La₂LiCuSi₂ (lanthanum lithium copper silicide) (space group P6̄m2) was studied in vdW-DF3-opt2, where its electronic density of states near the Fermi level (within about 0.2 eV) equals 0.209 states/eV per atom. Within rMS-RPBEl, the Ba-Sr-Ag compound Ba₂SrAg (space group P4/mmm) is found to have an electronic density of states near the Fermi level (within about 0.2 eV) of 1.101 states/eV per atom and a mean carrier speed at the Fermi energy of 2.825 10⁵ m/s. Within PET-OMAD-S (machine-learned potential), Ag2In2SeTe3 (space group C2) is found to have an E_form of -0.24 eV atom⁻¹. Within PBEsol, MnP-type WP ((001) plane strained biaxially by +4.5%) (remark: without LO-TO splitting) is found to have a highest Γ-point phonon frequency of 407 cm⁻¹. the V-Mo compound VMo (space group Cmmm) was studied in HSEsol, where its volume per atom equals 13.9 Å3/atom. the Ta-Mn-Ru compound Ta₂MnRu (space group Fm3̄m) was studied in LDA, where its volume per atom equals 14.4 Å3/atom. LaRa₂SbO₆ (space group R3̄) (under uniaxial strain of -0.75% in the [112̄0] direction) was studied in OFR2, where its theoretical bandgap energy equals 4.08 eV. Within HSE06, the Ta-V-Al compound TaVAl (space group Imma) is found to have an electronic density of states near the Fermi level (within about 0.2 eV) of 0.517 states/eV per atom. Within WC, CaTl2Br4 (space group C2/m) is found to have a theoretical bandgap energy of 3.10 eV. Within r2SCAN+SOC, AlGa₄Sb₄As (space group Imm2) (remark: doubtful) is found to have an effective mass of electrons of 0.15 m_0. Within r2SCAN+D4, GaK₃P₂O₈ (space group C2/m) is found to have a theoretical bandgap energy of 5.15 eV. Within r²SCAN, NaRhS₂ (sodium rhodium sulfide) (space group P3̄m1) is found to have a hole effective mass mh* harmonically averaged over directions of 1.338 m_0.